DFT results

Compound  Symmetry  Theory  Average volume per atom [Å^3/atom]
Mg2TiSnO6  R3  GGA-PBEsol  10.8
SnSrS₂  Pmc2₁, orthorhombic  rev-vdW-DF2  27.0
In₅P₃Sb₂  Imm2, orthorhombic  PET-OMAD-S (machine-learned potential)  28.7
InNaCs₂Br₄  P2/m, monoclinic  SevenNet-l3i5 (machine-learned potential)  41.5